Simulation summary

- La2IrO5 (space group I-4), N substituting for O (next to 1 Ir), 1 in 20: r2SCAN length of lattice vector a 9.094 Å, cell parameter along the c axis 5.805 Å, mean separation between the doped site and its nearest neighbour (NN) 1.713 Å, relative variation of the volume per atom 0.627 %